DFT results

## Co2Ga2Ge (P-3m1)
PET-OMat-S (machine-learned potential) results
frequency of the lowest Γ-point optical mode (negative values denote imaginary frequencies): 134.3 cm-1

## trigonal Ga₂GeO₆Si (P31m, No. 157), 12 GPa
HSE06 results
atomic volume: 11 Å3/atom